Computed values

Si_Ta at the (11-21) twin boundary of WC-type TaN, solute on the roomiest Ta site, 0.66 nm² of boundary per solute atom; DFT (r2SCAN) (remark: not checked against measurements); E_seg vs. substitutional solute in bulk TaN (E_seg < 0: segregation favored): -2.87 eV